Calculated properties

| compound | system | method | remark | thermochemical threshold energy at 0 K [eV] |
|---|---|---|---|---|
| gas-phase dissociative electron attachment e⁻ + MeNH2 → CH2NH2 + H⁻ | parent molecule: methylamine | CCSD(T)//ωB97X-D3(BJ) | not checked against measurements | 3.22 |
| electron-impact cracking of IF7 gas to IF6⁺ + F + 2e⁻ | - | ωB97M-V//ωB97X-D3(BJ) | not checked against measurements | 11.95 |